First-principles data

Q: What does r2SCAN give for monoclinic Ti2TaMoNb2C6 (space group C2)?
A: The density is 8.155 g/cm³, the mean distance to the nearest neighbour is 2.184 Å, the lattice constant a is 5.395 Å, the lattice constant b is 9.353 Å, the lattice constant c is 5.396 Å and the β of the conventional cell is 109.4 °.

Q: What does r2SCAN+D3(BJ) give for triclinic HfSe2BrCl (space group P1)?
A: The density is 5.646 g/cm³, the mean distance to the nearest neighbour is 2.500 Å, the lattice constant a is 6.578 Å, the lattice constant b is 6.950 Å, the lattice constant c is 7.286 Å and the mean distance from Cl to its 2 nearest neighbours is 2.612 Å.

Task: estimate the rVV10 result for monoclinic PdGa2S4 (space group C2/m).
Answer: density 4.168 g/cm³, mean distance to the nearest neighbour 2.353 Å, lattice constant a 6.509 Å, lattice constant b 3.752 Å, lattice constant c 12.21 Å and β of the conventional cell 90.21 °

Task: estimate the HSE06 result for Be2SeS (space group Cmmm).
Answer: density 3.272 g/cm³, mean distance to the nearest neighbour 2.129 Å, lattice constant a 8.460 Å, lattice constant b 8.720 Å, lattice constant c 3.551 Å and mean distance from S to its 4 nearest neighbours 2.111 Å

Task: estimate the PBEsol result for monoclinic CsRbIn2I6 (space group Cm).
Answer: density 3.896 g/cm³, mean distance to the nearest neighbour 2.972 Å, lattice constant a 16.49 Å, lattice constant b 9.626 Å, lattice constant c 7.102 Å and β of the conventional cell 113.9 °

Q: What does r2SCAN give for Sr2ZrSnO6 (space group C2/m)?
A: The density is 5.877 g/cm³, the mean distance to the nearest neighbour is 2.153 Å, the lattice constant a is 9.970 Å, the lattice constant b is 5.773 Å, the lattice constant c is 5.799 Å and the β of the conventional cell is 125.4 °.

Task: estimate the HSE06+D3 result for monoclinic RhAlBr6 (space group C2).
Answer: density 4.617 g/cm³, mean distance to the nearest neighbour 2.476 Å, lattice constant a 6.326 Å, lattice constant b 10.95 Å, lattice constant c 6.633 Å and β of the conventional cell 107.5 °

Task: estimate the HSE06 result for cubic Rb2AuCl (space group Fm-3m).
Answer: density 4.811 g/cm³, mean distance to the nearest neighbour 3.563 Å, lattice constant a 8.227 Å and mean distance from the Rb site to its 8 nearest neighbours 3.563 Å